DFT results

Within DFT-r2SCAN, Nb3P in P42/n is found to have a shear modulus of elasticity of 77 GPa and a Young's modulus of 206 GPa.
Within r2SCAN+rVV10, AlGeTe3 in R-3 is found to have a shear modulus of elasticity of 18 GPa and a Young's modulus of 45 GPa.
Ag3Ca3Zn2 in Cmcm was studied in DFT-r2SCAN, where its shear modulus of elasticity equals 19 GPa and its Young's modulus equals 50 GPa.
Within DFT-r2SCAN, Cu3Au2 in P4/m is found to have a shear modulus of elasticity of 35 GPa and a Young's modulus of 97 GPa.
Within DFT-r2SCAN, gehlenite (Al2Ca2O7Si) is found to have a shear modulus of elasticity of 59 GPa and a Young's modulus of 150 GPa.
BiIn8Sc7Se16 in C2/m was studied in DFT-r2SCAN, where its shear modulus of elasticity equals 25 GPa and its Young's modulus equals 63 GPa.
Within DFT-r2SCAN, CaO6Ru2 in P-31m is found to have a shear modulus of elasticity of 49 GPa and a Young's modulus of 129 GPa.
Ga14AlTiO24 in P1 was studied in DFT-r2SCAN, where its shear modulus of elasticity equals 80 GPa and its Young's modulus equals 209 GPa.
AgIn2AsSe2 in I-4m2 was studied in r2SCAN+rVV10, where its shear modulus of elasticity equals 16 GPa and its Young's modulus equals 44 GPa.
Sc11Ga20MoO48 in F222 was studied in DFT-r2SCAN, where its shear modulus of elasticity equals 86 GPa and its Young's modulus equals 222 GPa.
Within DFT-r2SCAN, C2Hf3Si in P63/mmc is found to have a shear modulus of elasticity of 136 GPa and a Young's modulus of 329 GPa.
GeSe in Cmcm was studied in r2SCAN+rVV10, where its shear modulus of elasticity equals 18 GPa and its Young's modulus equals 46 GPa.